First-principles data

According to r²SCAN+rVV10, Y6Zr3N8F2 (R-3m) has an E_f of -2.33 eV atom⁻¹.
According to r²SCAN+rVV10, Bi2S3 (bismuth sulphide) (R-3m) has an E_f of -0.42 eV atom⁻¹. In the lab, Bi2S3 (orthorhombic, Pnma) shows a formation enthalpy of -143.1 kJ/mol (298 K).
According to r2SCAN, NaHf4Zr2Al6C9Bi2 (P-3m1) has an E_f of -0.61 eV atom⁻¹.
According to r2SCAN, NaZr2Nb2Ge2O (P4/nmm) has an E_f of -1.12 eV atom⁻¹.
According to r²SCAN+rVV10, Ba2Bi2O7 (R-3m) has an E_f of -1.84 eV atom⁻¹.
According to r2SCAN, CsZr12Bi8N8 (R-3m) has an E_f of -1.19 eV atom⁻¹.
According to r2SCAN, Sr7Ag24BeF48 (Cm) has an E_f of -2.04 eV atom⁻¹.
At the LDA level, V4Pd2C3 (C2/m) shows an E_f of -0.52 eV atom⁻¹.
According to r2SCAN, TiV2Mn2Co (P-3m1) has an E_f of -0.16 eV atom⁻¹.
According to r2SCAN, LiReO3 (Pnna) has an E_f of -1.79 eV atom⁻¹.
At the r²SCAN+rVV10 level, Pb13TcS14 (R-3) shows an E_f of -0.58 eV atom⁻¹.
At the r2SCAN level, Hf3TiC4 (R-3m) shows an E_f of -1.03 eV atom⁻¹.
According to r²SCANh, Sr8ZrTi6TeO24 (P1) has an E_f of -3.27 eV atom⁻¹.
According to r2SCAN, ThTcGaH2 (Cmcm) has an E_f of -0.46 eV atom⁻¹.
At the r2SCAN level, Zn5Re2N8 (P-42m) shows an E_f of -0.08 eV atom⁻¹.
At the HSE06+D3 level, Al2GeSe4 (R-3m) shows an E_f of -0.68 eV atom⁻¹.
According to r2SCAN, Ti10O19 (P-1) has an E_f of -3.29 eV atom⁻¹. In experiments on Ti10O19 (phase not stated), the formation enthalpy is -8967.7 kJ/mol (298 K).
According to r2SCAN, Zr4AlC2 (P6_3/mmc) has an E_f of -0.73 eV atom⁻¹.
At the r2SCAN level, Hf10CuC8S4 (P2/m) shows an E_f of -1.20 eV atom⁻¹.
At the HSE06+D3 level, ThO2 (thorium(IV) oxide) (P6_3/mmc) shows an E_f of -3.32 eV atom⁻¹. As measured, ThO2 (fluorite, Fm-3m) has a formation enthalpy of -1226.4 kJ/mol (298 K, combustion calorimetry).
According to r2SCAN, Na3Cu3P2 (R-3m) has an E_f of -0.41 eV atom⁻¹.
According to r2SCAN, HfFe2B4 (Immm) has an E_f of -0.49 eV atom⁻¹.
According to r2SCAN, CsPt5SnTe2 (Pmma) has an E_f of -0.48 eV atom⁻¹.
At the r²SCAN+rVV10 level, KNaIr4Zn2Si4 (Pmma) shows an E_f of -0.45 eV atom⁻¹.
At the r2SCAN level, Nb4FeGa (P4/mcc) shows an E_f of -0.12 eV atom⁻¹.
At the PBEsol level, Sc5InN5 (P4/mmm) shows an E_f of -1.77 eV atom⁻¹.
At the r²SCAN+U level, La12Mo11O36 (P1) shows an E_f of -2.96 eV atom⁻¹.
At the r2SCAN level, CoAl3 (P6_3/mmc) shows an E_f of -0.37 eV atom⁻¹. When CoAl3 (phase not stated) is measured, the formation enthalpy is -36.4 kcal/mol, or -0.395 eV/atom (298 K).
According to r2SCAN, PtTi5O12 (P2_12_12) has an E_f of -2.85 eV atom⁻¹.
At the r2SCAN level, Ca3ReN3 (P6_3/m) shows an E_f of -0.93 eV atom⁻¹.
At the r2SCAN level, Sc3Hf6Ti3AsTe23 (P31m) shows an E_f of -0.96 eV atom⁻¹.
At the r2SCAN level, NaLa7Zr6N14 (R-3) shows an E_f of -1.62 eV atom⁻¹.